First-principles data

1. bare alpha-Al2O3 (0001), C atom (bonded to 3 F and C) of intact adsorbed CF3COOH, coverage 0.73 per nm²: r2SCAN on r2SCAN+rVV10 geometries (remark: at best metastable, as a reacted form is lower; a bond of the surface opens) atoms-in-molecules (AIM) charge on C in the ground state 1.76 e
2. Ru(0001) with one hcp-bound O atom per four top-layer Ru atoms (2×2 periodicity), C atom (bonded to 2 H, O and C; one of 4 alike) of intact adsorbed Si(OEt)4, coverage 0.99 per nm²: r2SCAN on r2SCAN+rVV10 geometries (remark: the hole is probably overscreened in this small cell) atoms-in-molecules (AIM) charge on C with the core vacancy present and its charge counted -0.61 e, adsorbate Bader electron gain in the core-hole state (overstates charge transfer) 0.39